Calculated properties

Within DFT (r2SCAN), hydrogen interstitial (H_i) in amorphous Ga-Zn oxide with Ga:Zn = 5:1 (S4 (174-atom structural model)) (remark: a learned potential made the glass; not checked against measurements) is found to have a mean O-site energy relative to the most stable form identified, over all O sites, +1 charge state of 1.09 eV and a SD of the energy over all O sites, q = +1 of 0.36 eV.
Dimethylbis(methylcyclopentadienyl)hafnium adsorbed on a full inhibitor layer of bis(dimethylamino)dimethylsilane (bound by SiMe2(NMe2)2 + H* → SiC4H12N* + C2H7N; 2.1 per nm²) on amorphous SiO2 surface with an OH density of 4.1 nm⁻² (supercell area of 1.45 nm²) was studied in r²SCAN+rVV10 (remark: not checked against measurements; one patch of a glass that a learned potential made; the slab has a lower form), where its molecular adsorption energy, E(surface + molecule) − E(surface) − E(molecule) equals -0.88 eV.
Within harmonic transition-state theory on rev-vdW-DF2, the reaction CH3O* → CH3* + O* on Si-terminated TaSi2(10-12) (remark: this method missed its lab check on barriers; a structure isn't fully relaxed; the surface itself rearranges) is found to have a log10(kf/s⁻¹) at 200 °C of 0.9, a log10(kf/s⁻¹) at 300 °C of 3.1 and a log10(kf/s⁻¹) at 400 °C of 4.7.
Within HSE06 on r²SCAN+rVV10 geometries, GaN in the flat-layer P6_3/mmc-type hexagonal structure (planarity imposed), 33.3% of cation sites occupied by Sc (wz (0001) in-plane lattice, ε∥ = +1%, 1 SQS, Ga32Sc16N48) (remark: this method missed its lab check) is found to have a calculated electronic band gap (counting any defect levels) of 3.14 eV.
Within rev-vdW-DF2, one Ga atom filling a single W vacancy 3.1 Å beneath the Si-terminated (112) facet of tetragonal-phase WSi2 (remark: this method missed its lab check on pure metals) is found to have a substitution energy E_sub with GaH3 gas minus 3/2 H2 as the Ga reservoir and solid W as the W reservoir of 1.21 eV and an energy of the impurity at this site relative to the same kind of site 5.1 Å deep (negative means more stable here) of -0.45 eV.
Within r²SCAN+rVV10, the reaction Ga(C2H5)3(g) → Ga(C2H5)2* + C2H5* (dissociative adsorption; Ga(C2H5)2 goes to the N rest atom and C2H5 to the Al adatom) at an adatom and the nearest rest atom (bare Al and bare N) on Al-adatom-stabilized clean AlN(000-1)-(2×2) surface (surface supercell of 1.00 nm²) is found to have a QTAIM (Bader) charge of the reacting N atom at the transition state of -2.29 e, a QTAIM (Bader) charge of the reacting Al atom at the transition state of 2.40 e, a QTAIM (Bader) charge of the reacting Ga atom at the transition state of 1.41 e and a QTAIM (Bader) charge of the reacting C atom at the transition state of -0.69 e.
The point defect In_B in BN (space group F-43m, #216) (neutral, defect concentration 1 × 10²⁰ cm⁻³) was studied in PBEsol (partly with r²SCAN force constants) + T-matrix and Boltzmann transport (remark: the same calculation in r2SCAN missed its lab check; from a small supercell, whose images affect the defect strongly), where its average phonon-defect scattering rate at 3 THz due to force-constant changes only equals 0.17 ns⁻¹, its average phonon-defect scattering rate at 4 THz due to force-constant changes only equals 0.56 ns⁻¹, its average phonon-defect scattering rate at 6 THz due to force-constant changes only equals 3.6 ns⁻¹, its average phonon-defect scattering rate at 8 THz due to force-constant changes only equals 18 ns⁻¹, its average phonon-defect scattering rate at 12 THz due to force-constant changes only equals 200 ns⁻¹ and its average phonon-defect scattering rate at 16 THz due to force-constant changes only equals 120 ns⁻¹.
Within r²SCAN+rVV10, a free-standing (101) slab of tetragonal (P42/nmc) ZrO2 with 5 cation layers (1 O removed from each face of the 45 Å² slab cell with 2 Cl added for each one, indexed using cell edges of 3.6, 3.6 and 5.2 Å) (remark: not checked against measurements) is found to have a mean d(M–O_4c) at the surface of 2.18 angstrom and an average q_Bader of surface O bound to 4 cations of -1.32 e.